{"formula": "LaYNi2Te5", "sg": "P4mm", "xc": "r2SCAN+rVV10", "net spin moment [μB per atom]": 0.0}
{"formula": "Ca₃MoO₅", "sg": "P2₁, No. 4", "xc": "r2SCAN meta-GGA", "net spin moment [μB per atom]": 0.0}
{"formula": "C₃Sb₅As", "sg": "R-3m, No. 166", "xc": "r2SCAN+rVV10", "net spin moment [μB per atom]": 0.0}
{"formula": "Li₄Mn₈Fe₃AlO₁₆", "sg": "Pm, No. 6", "xc": "r2SCAN+U", "net spin moment [μB per atom]": 0.8}
{"formula": "LiCo₂Rh", "sg": "P3m1, No. 156", "xc": "r2SCAN meta-GGA", "remark": "the magnetic order is undecided", "net spin moment [μB per atom]": 1.0}
{"formula": "V₂AsSe₂", "sg": "C2/m, No. 12", "xc": "r2SCAN+rVV10", "net spin moment [μB per atom]": 0.0}
{"formula": "ZnTe", "sg": "R3m", "xc": "HSE06+D3", "net spin moment [μB per atom]": 0.0}
{"formula": "In₂TeSe₂", "sg": "I4₁md, No. 109", "xc": "r2SCAN+rVV10", "net spin moment [μB per atom]": 0.0}
{"formula": "Ta4C3", "sg": "R-3m", "xc": "r2SCAN meta-GGA", "net spin moment [μB per atom]": 0.0}
{"formula": "AlV2O4", "sg": "P212121", "xc": "r2SCAN+U", "net spin moment [μB per atom]": 0.0}
{"formula": "lead(II) molybdate", "sg": "P2/c, No. 13", "xc": "r2SCAN meta-GGA", "net spin moment [μB per atom]": 0.0}
{"formula": "BaMnSbSe4", "sg": "Pnnm", "xc": "r2SCAN meta-GGA", "net spin moment [μB per atom]": 0.0}
{"formula": "SiOI₂", "sg": "Pna2₁, No. 33", "xc": "r2SCAN meta-GGA", "net spin moment [μB per atom]": 0.0}
{"formula": "Cu₃NbO₄", "sg": "P6₃, No. 173", "xc": "r2SCAN meta-GGA", "net spin moment [μB per atom]": 0.0}
{"formula": "CuHgPCl", "sg": "C2/m, No. 12", "xc": "r2SCAN+rVV10", "net spin moment [μB per atom]": 0.0}
{"formula": "ZrSn₂Se₆", "sg": "P-3m1, No. 164", "xc": "r2SCAN+rVV10", "net spin moment [μB per atom]": 0.0}